Calculated properties

At the HSE06 level, Cs3RbPb4Br12 in Im-3m (remark: doubtful: the cell and its end members may not have kept one structure) shows an enthalpy of mixing ΔH_mix from the Pm-3m end members CsPbBr3 and RbPbBr3 of -0.026 meV/atom.
At the PET-OMAD-S (machine-learned potential) level, CsRbPb2Br6 in P4/mmm, No. 123 shows an enthalpy of mixing ΔH_mix from the Pm-3m end members CsPbBr3 and RbPbBr3 of -0.038 meV/atom.